Crystal, Symmetry, System, Method, Result
KAg3TiSe4, "P-43m, cubic", -, PBEsol, "calculated direct gap Eg,dir 1.705 eV"
ordered Hg0.125Zn0.875S0.75Te0.25, "P3m1, trigonal", -, EV93, "calculated direct gap Eg,dir 0.581 eV"
ordered Mg0.25Zn0.75S0.5Se0.5, "R3m, rhombohedral", -, GW (G0W0 from HSE06), "calculated direct gap Eg,dir 3.231 eV"
ordered In0.6Ga0.4P0.8As0.2, "Imm2, orthorhombic", "-1.5% biaxial strain in (001), no Poisson relaxation", HSE06, "calculated direct gap Eg,dir 1.506 eV; strain energy 5.679 meV/atom; mean in-plane stress σ∥ (positive = tensile) -2.611 GPa"